First-principles data

Calculations on aqueous-phase [FeI(H₂O)₅]2+ (spin-5/2 octahedral complex) with B3LYP-D4/C-PCM with 12 explicit outer waters yield an average Fe–I bond length of 2.672 Å, an average iron–water bond length of 2.084 Å, a hydrogen-bond number N_HB (donor: solute, acceptor: outer waters) of 10 and a number of hydrogen bonds accepted from outer-sphere water molecules of 2.